First-principles data

## BeCdMg₃SeTe₄ (Cm, monoclinic)
DFT (PBEsol) results
elastic Debye temperature θ_D: 197.6 K

## MoV₄Hf (Cmmm, orthorhombic), at the lattice parameters of TiV₄Mo
DFT (r2SCAN) results
elastic Debye temperature θ_D: 380.9 K

## Ca4AsS2Cl (I4/mmm)
DFT (r2SCAN) results
elastic Debye temperature θ_D: 402.8 K

## NaHSe (P2₁/m, monoclinic)
BEEF-vdW results
elastic Debye temperature θ_D: 210.4 K